Formula, Symmetry, System, Theory, Result
GaAlSe3, Cm, -, MACE-MPA-0 (machine-learned potential), lowest optical phonon frequency at Γ (imaginary shown as negative) 54.61 1/cm
K2CuAsCl6, Fm-3m, -, SevenNet-l3i5 (machine-learned potential), lowest optical phonon frequency at Γ (imaginary shown as negative) -46.52 1/cm
AuSbSn2O6, Pmm2, -, MACE-MPA-0 (machine-learned potential), lowest optical phonon frequency at Γ (imaginary shown as negative) -191.2 1/cm
Ga4Te3S, P3m1, -2% biaxial strain in the (0001) plane, PET-OMat-S+D3(BJ) (machine-learned potential), lowest optical phonon frequency at Γ (imaginary shown as negative) 18.52 1/cm
ordered AuCl0.5Br0.5, Amm2, -, PET-MAD-S 1.6 (machine-learned potential), lowest optical phonon frequency at Γ (imaginary shown as negative) 21.36 1/cm
LiPSe2, Cc, -, PET-OMAD-S (machine-learned potential), lowest optical phonon frequency at Γ (imaginary shown as negative) 63.35 1/cm
Ti3Nb3SnSb, R3, -, PET-OMat-S (machine-learned potential), lowest optical phonon frequency at Γ (imaginary shown as negative) 86.08 1/cm
LiNbS3, P4mm, -, GGA-PBEsol, lowest optical phonon frequency at Γ (imaginary shown as negative) -76.70 1/cm
MnCo2, Fd-3m, -, PET-OMat-S (machine-learned potential), lowest optical phonon frequency at Γ (imaginary shown as negative) 143.6 1/cm
CaZn2P2, P-3m1, +1.5% biaxial strain in the (10-10) plane, GGA-PBEsol, lowest optical phonon frequency at Γ (imaginary shown as negative) 85.57 1/cm
Ag2CO3, P21/m, -, r²SCAN, lowest optical phonon frequency at Γ (imaginary shown as negative) 16.62 1/cm
Ga3PAs2, Imm2, -, GGA-PBE, lowest optical phonon frequency at Γ (imaginary shown as negative) 67.64 1/cm
Pb2SnTiO6, Pmm2, -, SevenNet-l3i5+D3(BJ) (machine-learned potential), lowest optical phonon frequency at Γ (imaginary shown as negative) -59.17 1/cm
zinc-blende indium(III) phosphide, -, +3.6% shear strain between [110] and [001], PBE+D3(BJ), lowest optical phonon frequency at Γ (imaginary shown as negative) 296.2 1/cm
Sc2GaN3, P-3m1, -0.75% biaxial strain in the (0001) plane, MACE-MPA-0 (machine-learned potential), lowest optical phonon frequency at Γ (imaginary shown as negative) 107.7 1/cm
ordered Hf0.5Zr0.5O2, P-4m2, -, GGA-PBE, "lowest optical phonon frequency at Γ (imaginary shown as negative) 54.31 1/cm; mean electronic dielectric constant ε∞ 5.256; n_avg (long-wavelength limit, mean over directions) 2.293; extraordinary minus ordinary refractive index -0.139"